compound	symmetry	functional	remark	heat of formation [eV/atom]
SrCuO2	Cmmm	GGA-PBEsol	-	-1.64
Hg2SSe	Pmmn, #59	r2SCAN+rVV10	doubtful: it includes the strain energy of another functional's geometry	-0.12